Simulation summary

Formula; Symmetry; Method; Result
orthorhombic Sr₂Pd₆AsTe; Pmmn; r²SCAN; "field gradient Vzz (Sr) 0.49 ×10²¹ V/m²; field gradient's asymmetry (Sr) 0.23; quadrupole coupling size (Sr) 3.64 MHz; highest NQR line (Sr) 0.604 MHz; field gradient Vzz (As) -2.99 ×10²¹ V/m²; field gradient's asymmetry (As) 0.90"
LaPdScS3; P21/m; r²SCAN; "mean Bader charge (La) 1.84 e; mean Bader charge (Pd) -0.12 e; mean Bader charge (Sc) 1.81 e; mean Bader charge (S) -1.18 e"
triclinic C₁₇H₁₆N₂O₄; P1̄; r²SCAN+rVV10 shifted to the HSE06 gap; "onset of direct absorption at 1 per μm 4.25 eV; theoretical onset above band gap 0.09 eV; onset of direct absorption at 10 per μm 4.29 eV; direct absorption at 589 nm 0.00 per μm; efficiency of an ideal solar cell 0.5 μm thick by direct absorption 0.0 %"
cubic Au₂ZrGa; Fm3̄m; r²SCAN; "mean Bader basin volume (Au) 22.2 Å³; mean Bader basin volume (Zr) 13.3 Å³; mean Bader basin volume (Ga) 14.8 Å³"
orthorhombic FeZnGe; Pmmm; r²SCAN; "field gradient Vzz (Fe) 2.60 ×10²¹ V/m²; field gradient's asymmetry (Fe) 0.83; field gradient Vzz (Zn) 9.08 ×10²¹ V/m²; field gradient's asymmetry (Zn) 0.44; quadrupole coupling size (Zn) 26.8 MHz; highest NQR line (Zn) 7.75 MHz"
Cs2Zn3O4; Ibam; r²SCAN; "energy above hull 0.0 meV/atom; cohesive energy 3.43 eV/atom; density 5.67 g/cm³"
monoclinic Y₃GaOS; P2₁/m; HSE06; theoretical band gap 0.00 eV
rhombohedral Na₄CeIn₃S₈; R3̄m; r²SCAN; "magnetisation 0.032 T; spin polarisation at Fermi level 74 %"